Q: What does r2SCAN meta-GGA give for KSnH [#40] (ε_biax = -3% in the (001) plane, all other strains zero)?
A: The lowest optical phonon at the zone centre (negative if imaginary) is 33.11 cm⁻¹.

Q: What does DFT-LDA give for NaGaGeSe2S2 [C2]?
A: The hole mass (harmonic mean over directions) is 0.718 m_e and the energy of mixing from NaGaGeS4 and NaGaGeSe4 in the I-4 structure is -3.219 meV/atom.

Task: estimate the OFR2 result for Bi4O4TeS [#65] (remark: doubtful: the cell and its end members may not have kept one structure).
Answer: energy of mixing from Bi2O2Te and Bi2O2S in the I4/mmm structure 19.74 meV/atom

Q: What does TASK give for wurtzite-derived Mg2SbN3 [#36] (uniaxial strain ε = -2.4% along [001])?
A: The computed smallest direct gap is 2.677 eV.

Q: What does DFT-LDA give for SnGeSe4 [#65]?
A: The volume is 24.8 Å³ per atom.

Q: What does HSE06 hybrid DFT give for CaNi4O8 [#166] (biaxial ε_∥ = +1%, (0001) plane)?
A: The net magnetic moment is 0.15 μB per atom.

Task: estimate the HISS+SOC result for In4S4TeSe [#12].
Answer: computed smallest direct gap 0.767 eV and hole mass (harmonic mean over directions) 0.350 m_e

Q: What does DFT (PBEsol) give for B82-Zr2Al?
A: The lowest optical phonon at the zone centre (negative if imaginary) is 106.2 cm⁻¹.

Q: What does r2SCAN+D3(BJ) give for Zr3TiSe2Te6 [#10] (biaxial ε_∥ = +1%, (001) plane) (remark: without LO-TO splitting)?
A: The highest zone-center phonon frequency is 242 cm⁻¹.

Task: estimate the DFT (PBEsol) result for Ga4N3P [#6] (in the Al4N3P lattice) (remark: without LO-TO splitting).
Answer: highest zone-center phonon frequency 674 cm⁻¹

Q: What does HSE12 give for Ga3Al3P4As2 [#156]?
A: The computed smallest direct gap is 2.737 eV.

Task: estimate the DFT (PBEsol) result for BaLaSn2O6 [#225] (remark: without LO-TO splitting).
Answer: highest zone-center phonon frequency 577 cm⁻¹

Q: What does DFT-LDA give for V3Au2 [#139] (remark: doubtful: it includes the strain energy of another functional's geometry)?
A: The formation energy is -0.08 eV per atom.

Task: estimate the HSE06 hybrid DFT result for Ge3Si3C2 [#8].
Answer: computed band gap 0.00 eV

Task: estimate the PBEsol+DMFT result for CaNbB4 [P6/mmm].
Answer: largest lasting moment of a d shell in the paramagnet 0.061 μB, largest instantaneous moment of a d shell 1.670 μB and mass enhancement of the quasiparticles 1.031

Task: estimate the r2SCAN meta-GGA result for Ta3W2V [#123].
Answer: volume 16.5 Å³ per atom

Q: What does r2SCAN+SOC give for CdMg4S2Se3 [Imm2] (remark: doubtful: it includes the strain energy of another functional's geometry)?
A: The formation energy is -1.39 eV per atom.

Q: What does DFT-LDA give for In2AlGaTeSe3 [#8]?
A: The computed band gap is 0.66 eV.

Task: estimate the HSE06 hybrid DFT result for ScGa2AlN4 [P-4m2] (-3% biaxial strain in the (110) plane, other dimensions held).
Answer: computed smallest direct gap 4.064 eV

Q: What does DFT (PBEsol) give for HfPdCoSi2 [#119]?
A: The bulk modulus is 192 GPa.

Task: estimate the DFT (PBEsol) result for AuSnAs [#160].
Answer: volume 28.9 Å³ per atom

Task: estimate the PET-OMAD-S (machine-learned potential) result for PdCu4Sb [F-43m].
Answer: formation energy -0.04 eV per atom

Task: estimate the DFT (PBEsol) result for Ca3Sc4O9 [#148].
Answer: mean electron effective mass 0.85 electron masses

Task: estimate the DFT (PBEsol) result for InGa2Sb3 [#44] (remark: without LO-TO splitting).
Answer: highest zone-center phonon frequency 213 cm⁻¹

Q: What does r2SCAN meta-GGA give for Cs2K2ZnAs2 [#166] (in the Cs2K2ZnSb2 lattice) (remark: without LO-TO splitting)?
A: The highest zone-center phonon frequency is 292 cm⁻¹.

Q: What does DFT (PBEsol) give for Ti2AlC MAX phase [#194]?
A: The resistivity from phonons at 300 K (in the basal plane) is 8.361 μΩ cm, the resistivity from phonons at 300 K (along c) is 34.09 μΩ cm, the electron-phonon coupling constant λ is 0.151 and the electrons' mean free path at 300 K is 15.94 nm.
When it is measured, the resistivity is 36 μΩ cm (211 MAX phase, 300 K) and the resistivity is 22.7 μΩ cm (ceramic).

Q: What does DFT-LDA give for AuCd-type MoIr (uniaxial strain ε = -3% along [001])?
A: The density of states within about 0.2 eV of the Fermi level is 0.628 states/eV per atom, the mean Fermi velocity is 6.148 10⁵ m/s and the uniaxial stress, positive in tension is -17.45 GPa.

Task: estimate the PET-OMat-S (machine-learned potential) result for Co2NiZnN [#123].
Answer: volume 10.5 Å³ per atom

Task: estimate the DFT (PBEsol) result for Ti4Ru3In [#123].
Answer: lowest optical phonon at the zone centre (negative if imaginary) 109.6 cm⁻¹, resistivity from phonons at 300 K (in the basal plane) 32.88 μΩ cm, resistivity from phonons at 300 K (along c) 31.86 μΩ cm, electron-phonon coupling constant λ 0.304 and electrons' mean free path at 300 K 7.190 nm

Task: estimate the DFT (PBEsol) result for BaCaPdGa [R3m].
Answer: elastic constant C33 18.51 GPa, elastic constant C44 7.25 GPa, Drude plasma energy (mean over directions) 3.347 eV, Drude plasma energy (in the basal plane) 3.628 eV, Drude plasma energy (along c) 2.700 eV and resistivity times mean free path, ρλ (mean over directions) 18.84 10⁻¹⁶ Ω m²

Q: What does DFT-LDA give for VWSe2Te2 [P3m1]?
A: The net magnetic moment is 0.13 μB per atom.

Task: estimate the HSE06 hybrid DFT result for Ni2TaPO7 [Cm] (remark: not the ground state).
Answer: formation energy -2.21 eV per atom